Calculated properties

Sr2YZrAs4 (space group P2/m) by r2SCAN+rVV10 -> stiffness coefficient c11 112 GPa, stiffness coefficient c12 35.4 GPa, stiffness coefficient c13 50.5 GPa, stiffness coefficient c22 112 GPa, stiffness coefficient c23 50.1 GPa, stiffness coefficient c33 106 GPa